First-principles data

* hexagonal Ru in No. 194, solute element Sn at the (0001)-oriented free surface, Sn as a ledge adatom at the close-packed B ledge (triangular riser), line density 1/(8.1 Å), unreconstructed (011̄9) vicinal face, terraces of mean width 10.5 Å bounded alternately by A and B ledges: DFT-PBEsol (remark: converged only to about 0.04 eV) work function minus that of the bare surface -0.05 eV